With PBEsol ΔSCF on r²SCAN+rVV10 geometries, we obtain for a surface W atom (bonded to 10 W, and to N and F of the adsorbate; 0.1 Å above the adsorbate-free surface's top heavy atom; one of 2 alike) beside reacted NF3 (split into N (on W) and 3 × F (on W)) on bare W(110) slab (coverage 0.88 per nm²) (remark: its lab check passed, but had no case like this; other products may be lower) a core-level W 4f7/2 binding energy (from the Fermi level, calibrated to one measured line) of 31.49 eV and a core-level W 4f7/2 binding-energy shift (relative to the substrate's own line) of 0.09 eV.
Calculations on Chevrel-phase Mo6YS8 (r2SCAN structure) with DFT-PBEsol yield a product ρλ of resistivity and mean free path (constant mean free path, along a) of 97.9 ×10⁻¹⁶ Ω m², a product ρλ of resistivity and mean free path (constant mean free path, along c) of 23.3 ×10⁻¹⁶ Ω m² and a product ρλ of resistivity and mean free path (constant mean free path, from the conductivity's mean over directions) of 47.3 ×10⁻¹⁶ Ω m².
With RPBE//rev-vdW-DF2, we obtain for the reaction Al(N(CH3)2)Br* → AlBr* + N(CH3)2* on Al-terminated Al3Ta(110) an activation barrier from the adsorbed reactant of 1.08 eV.
With DFT-r2SCAN, we obtain for cubic nickel disilicide (Fm-3m) (remark: not checked against measurements; which defect holds an off-stoichiometry is unsure) a Schottky defect formation energy per formula unit (defects far apart) of 1.82 eV, an antisite pair formation energy (defects far apart) of 2.07 eV, a Ni Frenkel pair formation energy (defects far apart) of 3.50 eV and a Si Frenkel pair formation energy (defects far apart) of 4.75 eV.
With r²SCAN+rVV10//rev-vdW-DF2, we obtain for the Sc/Si-terminated ScSi(010) surface with a layer of adsorbed NO (lattice parameters c < a < b) (1.16 nm² cell) (remark: not checked against measurements; at best metastable in rev-vdW-DF2) a mean adsorption energy per adsorbate (negative if bound) (0.9 per nm²) of -3.49 eV.
Calculations on v_Al–F_O in alpha-alumina (R-3c) (in its lowest form at each charge) with DD-r²SCAN (remark: not checked against measurements) yield a transition level above valence band (0/-1) of 2.63 eV, a pressure coefficient of the transition level's height above the valence band (0/-1) of 0 meV/GPa and a pressure coefficient of the transition level's depth below the conduction band (0/-1) of 51 meV/GPa.
With r²SCAN ΔSCF on r²SCAN+rVV10 geometries, we obtain for a C atom (bonded to O, and to N and Si of the surface) of intact adsorbed CO on bare β-Si3N4(0001) (coverage 0.67 per nm²) (remark: not checked against measurements; the surface is metastable, as it has a lower form) an initial-state part of the C 1s shift (relative to C bonded to O in gaseous CO) of 1.78 eV.
Calculations on a single H2O inserted as an intact molecule or an OH pair into an a-InGaZnO4 model cooled at 3 K/ps (mean over sites beside voids, Fermi level at the conduction band minimum, against water vapour) with DFT-r2SCAN (remark: a learned potential made the glass; not checked against measurements, and a related check on crystals missed; without dispersion) yield a formation energy (charge 0, as two hydroxyls) of -1.18 eV and a formation energy (charge 0, as a whole molecule) of -0.57 eV.
Calculations on the gas-phase dissociative electron attachment e⁻ + ZrS → Zr + S⁻ with r²SCAN-D4//ωB97X-D3(BJ) (remark: not checked against measurements; a ground state's spin is unsure; an atom's spin-orbit lowering may be too small) yield a thermochemical threshold energy at 0 K of 3.73 eV.
Calculations on monoclinic Hf0.5Zr0.5O2, space group P21/c, doped with dysprosium (6.25% of cation sites) and containing 1.56% compensating oxygen vacancies (stress-free, one quasi-random Hf15Zr15Dy2O63 cell) with DFT-PBEsol (remark: not checked against measurements) yield a mean optical permittivity of 5.04.
With DFT-HSE06, we obtain for distorted 1T-niobium ditelluride (r2SCAN structure, axes b < c < a) (remark: without dispersion, so weakly bound layers or chains may lie too far apart) a product ρλ of resistivity and mean free path (constant mean free path, from the conductivity's mean over directions) of 41.8 ×10⁻¹⁶ Ω m².
With r²SCAN with spin–orbit coupling, we obtain for tetragonal AgTi2 (I4/mmm) (r2SCAN structure) a mean Fermi velocity of 4.67 ×10⁵ m/s.
Calculations on the gas-phase dissociative electron attachment e⁻ + ScF → Sc + F⁻ with B2GP-PLYP-D3(BJ)//ωB97X-D3(BJ) (remark: not checked against measurements) yield a thermochemical threshold energy at 0 K of 2.77 eV.
With DFT-r2SCAN, we obtain for a Zn atom (bonded to 4 O at 1.93 to 1.99 Å) in indium zinc oxide (amorphous, 1 In per 5 Zn) (defect-free, quenched sample 1) (remark: such values missed their lab check; a learned potential made the glass) a quadrupole coupling C_Q of ⁶⁷Zn of 15.0 MHz and a field-gradient asymmetry η of 0.82.
Calculations on an isolated Cr atom on suspended defect-free graphene, strained 6% biaxially in tension with HSE06+rVV10 on r²SCAN+rVV10 geometries (remark: the same calculation in r2SCAN+rVV10 missed its lab check) yield a binding energy (at its deepest site, against the free atom, positive if bound) of 0.72 eV and an energy relative to the free atom (at the transition state for passing through) of 2.75 eV.
With HSE06-D3(BJ)//r²SCAN+rVV10, we obtain for the reaction SiH2Cl2(g) → SiH2Cl* + Cl* (dissociative adsorption) at two bonded surface atoms (bare Ge and bare Ge) on otherwise H-covered Si(110) (1.25 nm² cell) (remark: not checked against measurements) an adsorption energy before reaction (negative if bound) of -0.50 eV and a reaction energy (from the separated reactants to the product) of -1.83 eV.
Calculations on cubic InCd3 (Pm-3m) ((111) top surface, current in that plane and perpendicular to [10-1], single crystal with fully diffuse surfaces) with PBEsol + a Boltzmann size-effect model (remark: not checked against measurements; its bulk resistivity comes from a calculation that missed its lab check; the lattice has imaginary phonons at 295 K in one or more functionals) yield a square-wire resistivity at 295 K (5 nm wide) of 23.6 μΩ cm, a square-wire resistivity at 295 K (10 nm wide) of 15.7 μΩ cm and a square-wire resistivity at 295 K (20 nm wide) of 11.6 μΩ cm.
With DFT-HSE06, we obtain for polar orthorhombic (Pca21) HfO2 with Si on 6.25% of the cation sites, with the dopants filling adjacent cation planes in turn, normal to the polar phase's b axis (stress-free, Hf30Si2O64 cell, single domain, axis 1 the long one and 3 along the polarization as counted from fluorite) (remark: not checked against measurements; the polar phase is strongly distorted; linear only in small strains) a piezoelectric constant e33 of -1.28 C/m², a piezoelectric constant e31 of -1.95 C/m², a piezoelectric constant e32 of -0.73 C/m², a piezoelectric constant e15 of -0.22 C/m² and a piezoelectric constant e24 of 0.91 C/m².
With PBEsol on HSE06 geometries, we obtain for the point defect Ge_Si in alpha-quartz silica (charge -1, spin 1/2, about C1 symmetry, nucleus: Ge with 4 O at 1.80 to 1.92 Å, part of the defect and with the most spin) (remark: a lower, rearranged state exists) a quadrupole coupling eQVzz/h of ⁷³Ge of 26.7 MHz and a net spin on the atom (in its Voronoi cell) of 0.414 electrons.
Calculations on MeSO3H adsorbed on TiN(111), with a full layer of NH in the places of the next N (coverage 1.08 per nm², reacted: split into CH3SO3 (unbound) and H (on N), 1 O-H bond opened) with vdW-DF2 (remark: not checked against measurements; an idealized termination; other products may be lower) yield a reactive adsorption energy from the gas (negative if exothermic) of -1.03 eV.
Calculations on the gas-phase reaction Zn(dmamp)2 → Zn(dmamp) + dmamp (dmamp: 1-dimethylamino-2-methyl-2-propoxo) with ωB97M(2)//PBE0-D3(BJ) (remark: not checked against measurements) yield a bond dissociation enthalpy at 298 K of 428.7 kJ/mol.
Calculations on a stack of α-In2Se3-type In2S3 (fourfold side down), α-In2Se3-type In2S3 (fourfold side up) and α-In2Se3-type In2S3 (fourfold side down) (bottom to top) in AbBcA BaCcB CaAbC stacking (sites lettered from the bottom, anions in capitals) with HSE06 on r²SCAN+rVV10 geometries (remark: not checked against measurements) yield a mean electrostatic potential at layer 2's atoms minus layer 1's (from the bottom) of -1.1 mV and a mean electrostatic potential at layer 3's atoms minus layer 2's (from the bottom) of 13.9 mV.
With r²SCAN-D4//ωB97X-D3(BJ), we obtain for cleavage of the C2H5–Cl bond in gas-phase C2H5Cl (parent molecule: chloroethane) (remark: not checked against measurements) a bond dissociation energy at 0 K of 3.41 eV.
Calculations on a Zn atom (bonded to 4 O; 2.55 Å from the defect) at interstitial H (charge +1; as a hydroxyl; nearest metals Zn at 2.3 Å, Ga at 2.5 Å, Zn at 2.5 Å, In at 2.6 Å and Zn at 2.9 Å) in a-In–Ga–Zn–O with cation ratio In:Ga:Zn = 1:1:4 with DFT-r2SCAN (remark: not checked against measurements; a learned potential made the glass; includes a lasting rearrangement of the glass; without the cell's charged background, about 0.2 eV higher per unit of positive charge; with the core hole its sign may differ) yield an initial-state Zn 1s binding-energy shift (relative to its element's mean in the defect-free film) of -0.18 eV and an initial-state Zn 1s binding-energy shift (relative to the same atom without the defect) of 0.19 eV.